formula, theory, remark, electronic permittivity of the film along the normal
LaOCl (001)/WSi₂ (101), r²SCAN+rVV10, this method missed its lab check, 3.95
PbZrO₃ (001) (distorted by relaxation)/NiAl (110), r²SCAN+rVV10, this method missed its lab check, 5.74
MgAl₂O₄ (110)/Mo (110), r²SCAN+rVV10, this method missed its lab check, 2.94
P42/mnm MgF2(110) on Fm-3m TaN(100), r²SCAN+rVV10, this method missed its lab check, 1.96
ZrSiO₄ (110)/RuAl (100), r²SCAN+rVV10, this method missed its lab check, 3.83
cubic HfO₂ (110) (distorted by relaxation)/RuO₂ (100), r²SCAN+rVV10, this method missed its lab check, 4.85
"Pm-3m LaAlO3(110), distorted by relaxation, on Fm-3m Rh(110)", r²SCAN+rVV10, this method missed its lab check, 4.47
I41/amd HfSiO4(101) on Fm-3m NiSi2(110), r²SCAN+rVV10, this method missed its lab check, 3.77
"cubic C (100)/TiAl (110), which rearranged", r²SCAN+rVV10, this method missed its lab check, 5.81
Pnma YScO3(100) on Fm-3m Pt(110), r²SCAN+rVV10, this method missed its lab check, 4.43
BaF₂ (111)/HfN (100), r²SCAN+rVV10, this method missed its lab check, 2.31
SiO₂ (001) [P4₁2₁2]/HfN (100), r²SCAN+rVV10, this method missed its lab check, 2.25
BeO (10-10)/RuAl (100), r²SCAN+rVV10, this method missed its lab check, 2.95
orthorhombic SrZrO₃ (010)/RuAl (100), r²SCAN+rVV10, this method missed its lab check, 4.25
cubic HfO₂ (111) (distorted by relaxation)/Pd (111), r²SCAN+rVV10, this method missed its lab check, 4.82
P21/c La2SiO5(010) on Fm-3m HfN(100), r²SCAN+rVV10, carriers leaked into the film; this method missed its lab check, 3.66
LaScO₃ (100)/Al (110), r²SCAN+rVV10, this method missed its lab check, 4.65
MgO (100)/Rh (100), r²SCAN+rVV10, this method missed its lab check, 3.02
"SiO₂/3C-SiC (100), slab 3 of 3", r²SCAN+rVV10, not checked against measurements, 2.20
"P42/nmc HfO2(100), distorted by relaxation, on Pm-3m NiAl(110)", r²SCAN+rVV10, this method missed its lab check, 4.88
rhombohedral LaAlO₃ (01-12) (distorted by relaxation)/SrRuO₃ (010), r²SCAN+rVV10, this method missed its lab check, 4.42
P21/c La2SiO5(010) on Fm-3m Pd(111), r²SCAN+rVV10, this method missed its lab check, 3.66
cubic LaAlO₃ (110)/Ta (110), r²SCAN+rVV10, this method missed its lab check, 4.51
HfO₂ (010) [Pbca]/body-centered cubic W (100), r²SCAN+rVV10, this method missed its lab check, 4.88